DFT results

Calculations on a 2D form of Ta2Hf2S4Te3Se with DFT (r2SCAN) (remark: doubtful) yield a work function φ of 4.82 eV.

With AM05, we obtain for the (100) surface of MnAg3Se4 (space group I-42m) (5.8 Å film) a work function φ of 5.07 eV.

Calculations on a RhCrTi2(1 1 0) slab (space group P4/mmm) (4.2-Å-thick slab) with DFT (r2SCAN) yield a work function φ of 4.09 eV.

With DFT (PBEsol), we obtain for a GaPt2Mg4Si(11-20) slab (space group P-6m2) (8.6-Å-thick slab) a work function φ of 4.21 eV.